Simulation summary

At the r2SCAN+D4 level, a delafossite CuGaO₂(101̄0) slab (R3̄m) (6.0 Å film) shows an E_surf of 2.0 J/m2. At the PET-MAD-S 1.6 (machine-learned potential) level, the (100) surface of Ba2CaS3 (Immm) (6.4 Å film) shows an E_surf of 0.9 J/m2. According to vdW-DF3-opt2, the (001) surface plane of Ni₄CuSe₈ (nickel copper selenide) (F4̄3m) (4.9 Å film) (remark: doubtful: it includes the strain energy of another functional's geometry) has an E_surf of 0.5 J/m2. According to PBEsol, an intermetallic CaLaCuGa(110) slab (F4̄3m) (12.8 Å film) has an E_surf of 0.9 J/m2. At the PBEsol level, the (010) surface plane of HfZr₂N (hafnium zirconium nitride) (Immm) (4.4 Å film) shows an E_surf of 1.8 J/m2. At the PBEsol level, the (112̄0) surface plane of Mg₄CdTe₅ (magnesium cadmium telluride) (R3m) (6.8 Å film) shows an E_surf of 0.4 J/m2. At the PBEsol level, an intermetallic Ta₅Mn₄Fe(110) slab (P4/mmm) (4.3 Å film) shows an E_surf of 2.9 J/m2. According to r2SCAN, the (001) surface plane of Hf₂CoN₂ (hafnium cobalt nitride) (I4/mmm) (17.4 Å film) (remark: doubtful: the cells may be in different spin or electronic states, so their differences needn't come from the stated change) has an E_surf of 1.6 J/m2. According to r2SCAN, an intermetallic Rh₃Ga₂Al₂(0001) slab (R3̄m) (20.2 Å film) has an E_surf of 1.3 J/m2. According to LDA, an intermetallic RhPt₄(110) slab (I4/m) (4.4 Å film) (remark: doubtful: it includes the strain energy of another functional's geometry) has an E_surf of 3.0 J/m2. According to EAM (force field), an intermetallic Co₂Pd₂Ni₃(110) slab (Imm2) (10.4 Å film) has an E_surf of 1.6 J/m2. At the AM05 level, a delafossite AgAlO₂(101̄0) slab (R3̄m) (5.0 Å film) (remark: doubtful: it includes the strain energy of another functional's geometry) shows an E_surf of 1.7 J/m2. According to HSE06, the (112̄0) surface plane of LaNiGe (lanthanum nickel germanide) (P6₃/mmc) (4.1 Å film) (remark: doubtful: it includes the strain energy of another functional's geometry) has an E_surf of 1.3 J/m2. According to r2SCAN, an intermetallic Ta₃Al(010) slab (Cmcm) (9.5 Å film) has an E_surf of 2.7 J/m2. At the rMS-RPBEl level, the (101̄0) surface plane of YAlSi (yttrium aluminum silicide) (P6̄2m) (12.1 Å film) (remark: doubtful: it includes the strain energy of another functional's geometry) shows an E_surf of 1.2 J/m2. According to PBEsol, the (001) surface plane of Hf₂TiN₂ (hafnium titanium nitride) (C2/m) (22.5 Å film) has an E_surf of 2.5 J/m2.